DFT results

r²SCAN+rVV10 predicts that the reaction O-H* + RuCp2 → O-Ru(C5H5)* + CpH (RuCp2 = bis(cyclopentadienyl)ruthenium) at a full inhibitor layer of (dimethylamino)trimethylsilane (bound by SiMe3(NMe2) + H* → SiC3H9* + C2H7N; 0.7 per nm²) on methylated a-SiO2 slab modeling SiOCH, bearing 2.8 Si-CH3 groups and 1.4 OH groups per nm² (1.45 nm² of surface per supercell) (remark: one patch of a glass that a learned potential made; the slab may have a lower form) has a transition-state H–C distance (reacting atoms) of 1.34 Å, a transition-state Ru–O distance (reacting atoms) of 2.12 Å, a transition-state O–H distance (reacting atoms) of 1.26 Å, a smallest of 5 reacting Ru–C interatomic distances at the saddle point of 2.17 Å and a reacting Ru-C distance at the transition state, longest of 5 of 3.08 Å.
PBEsol ΔSCF on r²SCAN+rVV10 geometries gives a surface Hf atom (bonded to 6 O, and to O of the adsorbate; 1.9 Å below the adsorbate-free surface's top heavy atom; one of 2 alike) beside intact adsorbed MeSO3H on OH-terminated m-HfO2(-111) (terminal OH: 2.3 nm⁻², bridging OH: 2.3 nm⁻²) (θ = 0.76 nm⁻²) (remark: its lab check passed, but had no case like this; at best metastable, as a reacted form is lower; less sure for a transition metal in a compound) a Hf 4f7/2 chemical shift referenced to the substrate's own Hf 4f7/2 line of 0.22 eV.
HSE06 on r²SCAN+rVV10 geometries gives Al/V-codoped ZrO2 in the antipolar Pbca phase, 9.38 cation% Al and 9.38 cation% V (fully relaxed, single Zr26Al3V3O64 SQS) (remark: not checked against measurements; the polar phase is strongly distorted) a highest occupied level relative to that of the polar Pca2_1 phase, aligned at the anions of 0.18 eV and an anion-aligned conduction band edge, with the polar Pca21 phase's conduction band edge as zero of 0.03 eV.
PBEsol ΔSCF on r²SCAN+rVV10 geometries predicts that a surface Ir atom (bonded to 9 Ir, and to Ir of the adsorbate; level with the adsorbate-free surface's top heavy atom; one of 2 alike) beside intact adsorbed (1,3-cyclohexadiene)(methylcyclopentadienyl)iridium on pristine Ir(111) (θ = 0.98 nm⁻²) (remark: its lab check passed, but had no case like this; partly dissociated, with a bond stretched by over 18%) has an Ir 4f7/2 binding energy (referenced to the Fermi level, calibrated to one measured line) of 60.42 eV and an Ir 4f7/2 chemical shift referenced to the substrate's own Ir 4f7/2 line of -0.38 eV.